Simulation summary

crystal  symmetry  theory  result
Ba3BiSbSr  Imm2  SevenNet-0 (machine-learned potential)  shear modulus (VRH average) 9.28 GPa; VRH-averaged elastic modulus E 24.39 GPa; highest Γ-point phonon frequency of the simulation cell 87.00 cm-1; energy of mixing ΔE_mix (reference states: Ba4BiSb and Sr4BiSb, both in space group I4mm) -17.23 meV atom⁻¹
Co2FeNi  P4/mmm  PET-OMat-S (machine-learned potential)  shear modulus (VRH average) 82.55 GPa; VRH-averaged elastic modulus E 213.8 GPa; elastic stiffness constant C11 235.9 GPa; elastic stiffness constant C12 151.3 GPa; elastic stiffness constant C13 143.8 GPa; elastic stiffness constant C33 215.9 GPa
B5Hf2Nb4  C2  PET-OMat-S (machine-learned potential)  shear modulus (VRH average) 119.3 GPa; VRH-averaged elastic modulus E 295.2 GPa; highest Γ-point phonon frequency of the simulation cell 652.0 cm-1
LiNaNbO6Ta  R3  MACE-MPA-0 (machine-learned potential)  shear modulus (VRH average) 36.11 GPa; VRH-averaged elastic modulus E 93.25 GPa; elastic stiffness constant C11 183.7 GPa; elastic stiffness constant C12 85.49 GPa; elastic stiffness constant C13 19.62 GPa; elastic stiffness constant C33 105.0 GPa
Al2GaInP4  R3m  GFN1-xTB (tight binding)  shear modulus (VRH average) 33.10 GPa; VRH-averaged elastic modulus E 85.81 GPa; elastic stiffness constant C11 118.3 GPa; elastic stiffness constant C12 48.58 GPa; elastic stiffness constant C13 41.00 GPa; elastic stiffness constant C33 134.4 GPa
Ti4V4Mn4Fe3Co  I4mm  SevenNet-0 (machine-learned potential)  shear modulus (VRH average) 19.97 GPa; VRH-averaged elastic modulus E 58.00 GPa; highest Γ-point phonon frequency of the simulation cell 356.6 cm-1; energy of mixing ΔE_mix (reference states: TiVMnFe and TiVMnCo, both in space group P4mm) 7.838 meV atom⁻¹; νH 0.452; vL (polycrystal) 5.667 km/s
Ag3Cu3Sn2  Pm  MACE-MPA-0 (machine-learned potential)  shear modulus (VRH average) 16.17 GPa; VRH-averaged elastic modulus E 45.15 GPa; νH 0.396
GeMg2N4Si  Pc  PET-OMAD-S (machine-learned potential)  shear modulus (VRH average) 92.26 GPa; VRH-averaged elastic modulus E 232.6 GPa